O vacancy with added 2 H near the interface of amorphous Al2O3 on β-Ga2O3(-201), a-Al$_2$O$_3$ side of interface 1, d = 1.1 Å
functional: hybrid DFT (HSE06)
remark: one site in one model; a lower structure may be missing; the passivant doesn't stay bonded at the defect; a nearby site is lower; a lower state of another sort isn't counted; includes a wider rearrangement of the stack; its depth differs with its charge; not checked against measurements
binding energy (positive if bound) relative to 2 separate atoms of interstitial H 5.3 Å into the amorphous Al2O3 (Fermi level at the VBM of β-Ga2O3): -3.60 eV